* Ba₂Sr₆Au (space group Fm3̄m, no. 225): DFT-r2SCAN a-axis length 12.46 Å, crystal density 3.422 g/cm³, average nearest-neighbor distance 3.389 Å, shortest interatomic distance d_min 3.098 Å
* Sc10Sb3As3 (space group P-62m): mBEEF DOS within ~0.4 eV of EF 0.746 states/eV per atom
* CoNi₂Zn (space group R3̄m, no. 166): r²SCAN+rVV10 net spin moment 0.74 μB/atom
* Y₂P₂TeSe (space group P1̄, no. 2): AM05 (remark: doubtful: it includes the strain energy of another functional's geometry) mixing enthalpy with respect to P21/m YPSe and P21/m YPTe 32.22 meV per atom
* YScAs (space group P4/nmm): PET-MAD-S 1.6 (machine-learned potential) K0 77 GPa
* CoPt2Ni (space group Pmm2), (110) surface, 8.6 Å film: r²SCAN+rVV10 DOS within ~0.2 eV of EF 0.878 states/eV per atom, spin polarisation of the electronic states near the Fermi level -61.92 %, largest atomic spin magnetic moment 2.223 μB
* CdHg3Se2Te2 (space group R3m), (11-20) surface, 4.5 Å film: DFT-r2SCAN CBM depth below vacuum 3.80 eV
* Ca2Ag5Zn2 (space group P4/mmm): DFT-PBEsol DOS within ~0.4 eV of EF 0.385 states/eV per atom
* Zr4FeCu3 (space group P4/mmm), (110) surface, 6.8 Å film: DFT-PBEsol work function φ 3.86 eV
* LaCu₃P₂(100) (space group C2/m, no. 12), 19.8 Å film: HISS DOS within ~0.2 eV of EF 0.188 states/eV per atom
* FePt2Ga (space group I4/mmm), (100) surface, 3.9 Å film: DFT-HSE06 (remark: doubtful: the cells may be in different spin or electronic states, so their differences needn't come from the stated change) work function φ 4.75 eV
* Fe2Al3Si (space group Fd-3m): DFT-r2SCAN DOS within ~0.4 eV of EF 0.533 states/eV per atom